DFT results

La5Sb4S (space group I4/m) by Meep, on r2SCAN+rVV10 -> wire-grid PER at 248 nm 33.5 dB, WGP transmission T (λ = 248 nm) 44 %
Y166 (space group No. 191) by r2SCAN -> mean atomic volume 20 Å³/atom
Ir2Mg3P2 (space group No. 63), (010) slab by r2SCAN -> specific surface energy 1.2 J m⁻²
zinc hexafluorotitanate (space group No. 148), temperature: 300 by Boltzmann equation in PET-OMat, on a structure that the potential relaxed and DFT didn't -> relative coherence contribution to the lattice thermal conductivity at 300 K (BTE, machine-learned potential) 21.24 %, 4-phonon scattering normalised by total scattering for heat-transporting modes at 300 K (phonon Boltzmann equation, MLFF) 23.7 %, phonon mean free path at which the normalized cumulative κL reaches 0.5 (BTE with an MLFF, T = 300 K) 2.7 nm, κL along a at 300 K (MLIP, BTE) 1.93 W m-1 K-1, lattice contribution to the thermal conductivity along b at 300 K (Boltzmann transport, ML interatomic potential) 1.93 W m-1 K-1, c-axis lattice thermal conductivity at 300 K from the Boltzmann transport equation with a machine-learned potential 2.40 W m-1 K-1
Th4Ge3S (space group I4/mmm) by r2SCAN -> ⟨ε2^inter⟩ (λ = 800–2500 nm) 10.5, ⟨σ_abs⟩/V over the 700–1350 nm band for a small sphere in H₂O 7.8 μm² per μm³, ⟨σ_abs⟩/V over the 400–700 nm band for a small sphere in H₂O 13.8 μm² per μm³
calcium pyrovanadate (space group No. 2) by r2SCAN -> shear modulus μ 42 GPa, E 106 GPa
C3Nb2Ta (space group No. 12), (131) slab by r2SCAN -> work function 3.6 eV
CdZnTe2 (space group I-42d) by the Wannier-Mott model (on r2SCAN's masses and permittivity) -> Wannier-Mott exciton binding energy 0.017 eV, Wannier-Mott exciton radius 56.5 angstrom
Hf3N (space group No. 167), (11-23) slab by r2SCAN -> work function 4.0 eV
Ti4BN3 (space group Cmcm) by r2SCAN -> formation enthalpy -1.7 eV per atom
B2 cobalt aluminide (space group No. 221) by G₀W₀@r2SCAN -> hot-electron lifetime at 2 eV (G0W0) 4.8 fs, G0W0 electron inelastic mean free path at 2 eV 4.3 nm, G0W0 electron inelastic mean free path at 5 eV 2.4 nm, G0W0 hole lifetime at 2 eV 5.9 fs, G0W0 hole inelastic mean free path at 2 eV 0.9 nm
ClCuO2Sr2 (space group No. 166) by TASK -> calculated offset of the lowest direct gap above the band gap from the TASK meta-GGA 0.00 eV
BaCr2O4 (space group No. 59), (010) slab by r2SCAN -> specific surface energy 1.0 J m⁻²
Ga3Hf3Nb2 (space group No. 193) by r2SCAN -> photon-energy span of the hyperbolic band 0.00 eV, metric chroma (C*) 5, perceptual lightness L* 79.2, CIELAB red–green component -3, CIELAB yellow-blue coordinate b* 5, minimum plasma energy over polarizations 2.17 eV
ordered BeTe0.5Se0.5 (space group No. 122) by Boltzmann equation in r2SCAN+rVV10 -> relative coherence contribution to the lattice thermal conductivity at 300 K (BTE, r2SCAN) 0.45 %, max/min LTC anisotropy at 300 K (DFT-r2SCAN + BTE) 1.01, 300 K lattice thermal conductivity (LTC) in the lowest-κ direction from r2SCAN Boltzmann transport calculations 44.26 W m-1 K-1, average relative linewidth ⟨Γ/ω⟩ at 300 K from the r2SCAN phonon Boltzmann equation 0.25 %, BTE-calculated mean phonon thermal conductivity κph at 300 K using the r²SCAN functional 44.42 W m-1 K-1
AgNd2Pd2 (space group No. 127) by r2SCAN -> mean atomic volume 23 Å³/atom